amorphous InGaZnO4 of low density (5.53 g/cm³), Zn atom (neighbours O at 1.99, 2.00, 2.09, 2.11 and 2.11 Å; nearest metal Zn at 3.01 Å; 6.3 Å from the defect) at an O vacancy (charge +1; the missing O was bonded to 3 In and 1 Ga; nearest metals Ga at 2.2 Å, In at 2.3 Å, In at 2.4 Å, In at 2.8 Å and In at 3.0 Å); LAK on r²SCAN geometries (remark: not checked against measurements; a learned potential made the glass; the isotropic part lacks core polarization; this form is never the stable one in HSE06); a_iso(⁶⁷Zn): 8.5 MHz; ⁶⁷Zn hyperfine tensor eigenvalue closest to zero: 5.9 MHz; intermediate-magnitude principal component of the zinc-67 hyperfine interaction: 8.2 MHz; principal ⁶⁷Zn hyperfine coupling constant of largest magnitude: 11.5 MHz